crystal; space group; case; functional; remark; result
rock salt InN; Fm-3m, cubic; -; PBE; doubtful; N(E) within ~0.4 eV of E_F 0.039 states/eV per atom
Hf2SSeTe2; Cm; Cl substituting for S (site 2 of 2), 1 in 4; LDA; -; N(E) within ~0.4 eV of E_F 0.250 states/eV per atom
NbSiC2; P3m1, trigonal; neutral C vacancy (V_C) (next to 4 Nb), 32-atom host supercell; LDA; -; N(E) within ~0.4 eV of E_F 0.264 states/eV per atom
HgGeSb2; R3m, rhombohedral; Si-on-Sb substitution (Si_Sb) (next to 3 Ge and 1 Hg), dopant: Si, 25%; revTPSS; -; N(E) within ~0.4 eV of E_F 0.325 states/eV per atom
rock salt ZrN; Fm-3m, cubic; -; r²SCAN; -; N(E) within ~0.4 eV of E_F 0.316 states/eV per atom
ZrSnTe4; P-3m1; Bi substituting for Sn, 1 in 4; LDA; -; N(E) within ~0.4 eV of E_F 0.452 states/eV per atom
W3NbSe8; Pmm2, orthorhombic; -; LDA; -; N(E) within ~0.4 eV of E_F 0.257 states/eV per atom
TaWS4; P-3m1; neutral W vacancy, 36-atom cell; vdW-DF-cx; -; N(E) within ~0.4 eV of E_F 0.374 states/eV per atom
Al4Ni3Co; Im-3m, cubic; neutral Ni on the Al site (Ni_Al), 32-atom host supercell; r²SCAN; -; "N(E) within ~0.4 eV of E_F 0.389 states/eV per atom; spin polarization near the Fermi level -4.09 %; max. atomic spin moment m_s 1.292 μB"
ZrHf2CN2; P3m1, trigonal; -; RPBE; -; N(E) within ~0.4 eV of E_F 0.280 states/eV per atom
SnSi7; P3m1; neutral Sn vacancy, 32-atom cell; LDA; -; N(E) within ~0.4 eV of E_F 0.220 states/eV per atom
In2NAs; P-4m2, tetragonal; Ge-on-As substitution (Ge_As), on 1 of 8 sublattice sites; PBEsol; -; N(E) within ~0.4 eV of E_F 0.248 states/eV per atom